Simulation summary

Compound & Case & Method & Remark & Preferred charge state for a Fermi level at the valence band top of amorphous Si$_{3}$N$_{4}$ [e] & Charge state of lowest formation energy at the conduction band minimum of amorphous Si$_{3}$N$_{4}$ [e] \\
\hline
near-interface O vacancy in SiO$_{2}$/Si$_{3}$N$_{4}$ & distance to interface 2 = 0.4 Å, in a-Si$_{3}$N$_{4}$, Si coordination number 2 & TASK & one site in one model; shallow levels aren't counted & 2 & 0.00 \\